r2SCAN meta-GGA gives a Ga atom (bonded to 5 O; 3.60 Å from the defect) at an O vacancy holding one H (charge -1; as H on metal; the missing O was bonded to 2 Ga and 2 Zn; nearest metals Ga at 1.7 Å, Zn at 2.1 Å, Ga at 2.3 Å, Zn at 2.4 Å and Zn at 2.8 Å) in amorphous Ga-Zn mixed oxide with a molar Ga-to-Zn ratio of 1:1 (remark: not checked against measurements; a learned potential made the glass; it may ionize in a larger cell; metals trap two of the electrons; without the cell's charged background, about 0.2 eV higher per unit of positive charge; with the core hole its sign may differ) a Ga 1s XPS binding energy shift (initial-state approximation) referenced to the mean of all Ga sites in the defect-free film of 0.04 eV and a change in the atom's initial-state Ga 1s binding energy on introducing the defect of -0.10 eV.